First-principles data

At the MACE-MPA-0+D3(BJ) (machine-learned potential) level, cubic perovskite PbTiO$_3$ (optimization started from an orthorhombic Pmmm cell) shows an energy relative to the Pm-3m structure of 0.00 meV/atom.
At the SevenNet-0 (machine-learned potential) level, RbCdBr$_3$ [P6$_3$/mmc, No. 194] shows an energy relative to the Pm-3m structure of -25.87 meV/atom.
According to PW91, Na$_3$SI [R3m, No. 160] has an energy relative to the Pm-3m structure of 0.00 meV/atom.
At the SCAN level, orthorhombic perovskite KNbO$_3$ shows an energy relative to the Pm-3m structure of -7.40 meV/atom.
According to PBEsol, cubic SrTiO$_3$ (optimization started from an orthorhombic Pmmm cell) has an energy relative to the Pm-3m structure of 0.00 meV/atom.
At the PBE level, Sb [R-3m, No. 166] (starting from the P21/m structure) (remark: doubtful: it includes the strain energy of another functional's geometry) shows an energy relative to the Pm-3m structure of 9.45 meV/atom.
At the WC level, CsPbF$_3$ [I4/mcm, No. 140] (remark: doubtful: it includes the strain energy of another functional's geometry) shows an energy relative to the Pm-3m structure of -7.47 meV/atom.
According to PET-MAD-S 1.6 (machine-learned potential), tetragonal SrSnO3 [I4/mcm] has an energy relative to the Pm-3m structure of -26.32 meV/atom.
According to PET-OMAD-S (machine-learned potential), Ti$_3$Nb [I4/mmm, No. 139] has an energy relative to the Pm-3m structure of -26.46 meV/atom.
According to vdW-DF, orthorhombic BaPbO$_3$ (starting from the C2/m structure) has an energy relative to the Pm-3m structure of -42.24 meV/atom.
According to LDA, cubic BaSnO3 [Pm-3m] (started as Amm2) (remark: doubtful: it includes the strain energy of another functional's geometry) has an energy relative to the Pm-3m structure of 0.23 meV/atom.
At the CHGNet 0.3.0 (machine-learned potential) level, PbZrO3 [Amm2] shows an energy relative to the Pm-3m structure of -45.49 meV/atom.
According to r2SCAN, In [R-3m, No. 166] (remark: doubtful: it includes the strain energy of another functional's geometry) has an energy relative to the Pm-3m structure of -44.89 meV/atom.
According to PET-OMat-S (machine-learned potential), Te [Pm-3m, No. 221] (initial space group: Pmma) (remark: doubtful: it includes the strain energy of another functional's geometry) has an energy relative to the Pm-3m structure of 0.34 meV/atom.
According to rigid-ion Morse (force field), CaSnO$_3$ [P4mm, No. 99] has an energy relative to the Pm-3m structure of -0.26 meV/atom.
According to SCAN, SrHfO$_3$ [P4/mbm, No. 127] (remark: doubtful: it includes the strain energy of another functional's geometry) has an energy relative to the Pm-3m structure of -17.95 meV/atom.
According to RPBE, NaNbO$_3$ [Pnma, No. 62] (remark: doubtful: it includes the strain energy of another functional's geometry) has an energy relative to the Pm-3m structure of 7.47 meV/atom.
According to PBE, tetragonal SrZrO$_3$ [I4/mcm, No. 140] has an energy relative to the Pm-3m structure of -36.30 meV/atom.
According to PBEsol, LiNbO3 [Pna21] has an energy relative to the Pm-3m structure of -138.2 meV/atom.
At the GFN1-xTB (tight binding) level, bcc Sn [Im-3m] shows an energy relative to the Pm-3m structure of -644.7 meV/atom.
According to PBE, hexagonal YAlO$_3$ (remark: doubtful: it includes the strain energy of another functional's geometry) has an energy relative to the Pm-3m structure of -78.49 meV/atom.
At the LDA level, TaRu$_3$ [P6$_3$/mmc, No. 194] (remark: doubtful: it includes the strain energy of another functional's geometry) shows an energy relative to the Pm-3m structure of 8.96 meV/atom.
According to SevenNet-l3i5 (machine-learned potential), Ni$_3$Fe [I4/mmm, No. 139] has an energy relative to the Pm-3m structure of 2.28 meV/atom.
According to PBEsol, cubic perovskite BaGeO3 [Pm-3m] (started as C2/m) has an energy relative to the Pm-3m structure of 0.07 meV/atom.